Computed values

crystal; symmetry; theory; remark; relative energy E_rel (reference: F-43m structure) [meV/atom]
HfPtGe; P-62m, no. 189; r2SCAN+SOC; doubtful: it includes the strain energy of another functional's geometry; 172.8
HfAuAl; P-62m, no. 189; SCAN; doubtful: it includes the strain energy of another functional's geometry; -35.76
MgCuP; P63mc; PBE0; doubtful: it includes the strain energy of another functional's geometry; 18.64
TiPtSi; P-62m, no. 189; WC; doubtful: it includes the strain energy of another functional's geometry; -32.93